orthorhombic Sc5Fe2Cu (space group Fmmm, orthorhombic), neutral Sc-on-Cu antisite defect (Sc_Cu), 32 atoms/cell
functional: HISS
density of states within about 0.4 eV of the Fermi energy: 0.572 states/eV per atom
spin polarization P close to the Fermi level: 0.06 %
net spin magnetisation per cell: 7.616 Bohr magnetons
highest spin magnetic moment among all atomic sites: 2.822 Bohr magnetons